Computed values

Task: estimate the r²SCAN+rVV10 result for elpasolite cesium silver antimony chloride.
Answer: nearest neighbours (Sb–Cl) 2.64 Å, nearest neighbours (Ag–Cl) 2.67 Å and nearest neighbours (Cs–Cl) 3.75 Å

Q: What does r²SCAN+rVV10 give for W₃CrS₈ (P6̄m2, No. 187)?
A: The nearest neighbours (Cr–S) is 2.33 Å and the nearest neighbours (W–S) is 2.40 Å.